{"formula": "(110)-oriented Hf₂NbCN₂ surface", "sg": "No. 107", "case": "11.2 Å film", "xc": "rev-vdW-DF2", "mean density of states in a window of roughly ±0.2 eV centred on E_F [states/eV per atom]": 0.314}
{"formula": "LaY2ScIn4", "sg": "R-3m", "xc": "r2SCAN+SOC", "mean density of states in a window of roughly ±0.2 eV centred on E_F [states/eV per atom]": 0.587}